Calculated properties

compound; system; functional; remark; Φn(P away from electrode) − Φn(P toward electrode) [eV]
short-circuited TiN(111)/wz-Al0.67Sc0.33N(0001)/TiN(111) heterostructure with each electrode terminated by its Ti plane; 8 cation planes thick, ordered alloy with zigzag chains of the rarer cation, rock-salt TiN strained to fit the film, abrupt single-domain model, with Ru in place of the metal of the electrode's first plane at its top interface, at the top electrode; LDA on r2SCAN+rVV10 geometries; "the same calculation in r2SCAN+rVV10 missed its lab check; the electrode is strained by up to 5.6%; an electrode reconstructed; includes any change in the interface's bonding"; -0.06